## Rb$_{2}$CaMgBi$_{2}$ (#115)
DFT-LDA results
average electron effective mass: 0.10 m₀

## ordered Ga$_{0.5}$In$_{0.5}$S (#166)
HSE results
computed energy gap: 0.17 eV

## Mn5Si2Al (I4/mmm)
rVV10 results
lowest zone-center optical phonon frequency (negative if imaginary): 175.7 cm-1

## Sc$_{5}$Ag$_{4}$Tl (#123)
GGA-PBEsol results
bulk modulus B: 88 GPa

## Mg$_{3}$CdZn$_{3}$O$_{7}$ (#160), biaxial ε$_{∥}$ = +2.4%, (0001) plane
GGA-PBEsol results
average volume per atom: 12.8 Å³/atom

## ordered Hf$_{0.25}$Zr$_{0.25}$Ti$_{0.5}$Te$_{2}$ (#10), -0.75% uniaxial deformation along [100]
r²SCAN+D3(BJ) results
average volume per atom: 28.6 Å³/atom

## In2ZrCl6 (P-31m), at 6 GPa
r²SCAN+rVV10 results
(V − V$_{0}$)/V$_{0}$: -21.51 %

## IrBO3 (R-3c)
r²SCAN results
G$_{H}$: 108.8 GPa
isotropic Young's modulus in the Voigt–Reuss–Hill (VRH) scheme: 284.7 GPa
C$_{11}$: 478.7 GPa
C$_{12}$: 202.9 GPa
C$_{13}$: 193.8 GPa